Sr2(NO3)(OH)3 in P-62m
functional: r²SCAN
Bader partial charge averaged over Sr sites: 1.65 e
Bader partial charge averaged over N sites: 0.88 e
Bader partial charge averaged over H sites: 0.53 e
Bader partial charge averaged over O sites: -0.96 e

Cu2TiSn in P4/mmm
functional: r²SCAN
Bader partial charge averaged over Cu sites: -0.45 e
Bader partial charge averaged over Ti sites: 1.28 e
Bader partial charge averaged over Sn sites: -0.39 e

As3GeP2Sc6 in C2/m, monoclinic
functional: r²SCAN
Bader partial charge averaged over Sc sites: 1.66 e
Bader partial charge averaged over Ge sites: -1.57 e
Bader partial charge averaged over As sites: -1.63 e
Bader partial charge averaged over P sites: -1.75 e

MnInBr2Cl in P21/m
functional: r2SCAN+U+rVV10
Bader partial charge averaged over Mn sites: 1.37 e
Bader partial charge averaged over In sites: 0.77 e
Bader partial charge averaged over Br sites: -0.70 e
Bader partial charge averaged over Cl sites: -0.75 e

Ag4Mg3Sc in P4/mmm, tetragonal
functional: r²SCAN
Bader partial charge averaged over Sc sites: 1.56 e
Bader partial charge averaged over Mg sites: 1.55 e
Bader partial charge averaged over Ag sites: -1.55 e

Ga2LaNi in R-3m, rhombohedral
functional: r²SCAN
Bader partial charge averaged over La sites: 1.41 e
Bader partial charge averaged over Ni sites: -0.64 e
Bader partial charge averaged over Ga sites: -0.38 e

GdMgPd in P-62m, hexagonal
functional: r²SCAN
Bader partial charge averaged over Gd sites: 1.38 e
Bader partial charge averaged over Mg sites: 1.32 e
Bader partial charge averaged over Pd sites: -2.70 e

dipotassium chromate (K2CrO4) in Pnma, orthorhombic
functional: r²SCAN
Bader partial charge averaged over K sites: 0.88 e
Bader partial charge averaged over Cr sites: 2.15 e
Bader partial charge averaged over O sites: -0.98 e